Within HSE06 ΔSCF on r²SCAN+rVV10 geometries, an O atom (in C4H10AlO4; bonded to 2 O) of the adsorbed product of the step O-AlMe(OiPr)* + O3 → O-AlMe(OCMe2-OOOH)* (earlier: AlMe2(OiPr) monomer binds at O-H and loses Me as CH4) on α-cristobalite SiO2(101) with 4.9 single silanols per nm² (coverage 0.61 per nm²) (remark: not checked against measurements; the product may have lower forms; less sure, as electrons probably drifted into a level that the hole pulls down) is found to have a core-level O 1s binding-energy shift (relative to O bonded to 2 O in gaseous O3) of -7.10 eV.
H_i defect in amorphous In-Ga-Zn oxide, cation ratio In:Ga:Zn = 2:1:3 (3-site average, 3 Zn around the site) was studied in hybrid DFT (HSE06) (remark: a learned potential made the glass; not checked against measurements; in r2SCAN it would probably ionise first at some sites), where its smallest activation energy for an elementary H jump between metal cations, charge state -1 equals 0.70 eV.
Within DFT (LDA), wurtzite AlN alloyed with Nd at 4.17% of the cation sites (zero pressure, one Al46Nd2N48 SQS, single-domain state) (remark: the same calculation in r2SCAN+rVV10 missed its lab check) is found to have a piezoelectric charge constant d33 of 6.7 pm/V, a piezoelectric charge constant d31 of -2.8 pm/V, a piezoelectric charge constant d15 of -4.1 pm/V and a d33,f with in-plane substrate clamping, along c of 4.81 pm/V.
An O atom (bonded to 1 In, 1 Ga and 1 Zn; 3.18 Å from the defect) at an O vacancy holding two H (charge 0; as two H on metals; the missing O was bonded to 3 In and 1 Ga; nearest metals Ga at 1.9 Å, In at 2.3 Å, In at 2.4 Å, In at 2.8 Å and In at 3.6 Å) in amorphous InGaZnO4 with a low mass density of 5.53 g cm⁻³ was studied in DFT (r2SCAN) (remark: such values missed their lab check; a learned potential made the glass; includes a lasting rearrangement of the glass), where its ¹⁷O quadrupolar coupling constant C_Q equals 4.11 MHz and its asymmetry parameter η of the electric field gradient tensor equals 0.58.